Calculated properties

We ran r2SCAN+rVV10 on the reaction Ta-N + CH3OH → Ta-OCH3 + H-N of one molecule with one Ta-N bond in a-Ta3N5 (lowest found in a search over such bonds) (remark: this method missed its lab check on reaction energies; a learned potential made the glass; the search is unsure in glasses with a metal; the attacked bond doesn't fully break) and found that its overall reaction energy from the free gas molecule and guest-free glass to the product (negative if downhill) is -0.11 eV.
We ran RPBE//rev-vdW-DF2 on the reaction Ta(CH3)3(NH2)Cl2* → Ta(CH3)3(NH)Cl2* + H* on N-terminated ε-TaN(10-11) (remark: this method puts whole depositions too far uphill; a bond is so stretched that an adsorbate may be little more than its pieces; a pose with a barely broken bond is lower) and found that its reaction energy relative to isolated adsorbed species, without coadsorbate interactions is -1.05 eV.
We ran r2SCAN+rVV10 on the reaction Hf-O + HCl → Hf-Cl + H-O of one molecule with one Hf-O bond in a-Hf2Si2O5N2 (at one 2.04 Å bond picked for a low transition state, with the attacked Hf bonded to 2 N and 3 O, and the leaving O to 3 Hf at angles of 100° and 143° to the bond) (remark: this method missed its lab check on reaction energies; a learned potential made the glass; the search is unsure in glasses with a metal; the molecule splits at another bond first; the attacked bond doesn't fully break) and found that its overall reaction energy from the free gas molecule and guest-free glass to the product (negative if downhill) is -1.16 eV.
When the reaction Cu(C2H4)* → Cu* + C2H4* on Al/Cu-terminated η2-CuAl(001) (axes b < c < a) is calculated with optB88-vdW//rev-vdW-DF2 (remark: this method puts whole depositions too far uphill), the reaction energy relative to isolated adsorbed species, without coadsorbate interactions is -0.31 eV.